crystal; theory; remark; breaking N–N bond length in the transition state [angstrom]; ν_imag of the transition state (magnitude, slab frozen) [cm⁻¹]; net atomic Bader charges summed over the adsorbate in the transition state [e]; ZPE difference between transition state and initial state [eV]
the reaction N2* → 2 N* on Co/Si-terminated CoSi2(110); rev-vdW-DF2; a much lower path may exist; 1.85; 371; -2.66; -0.06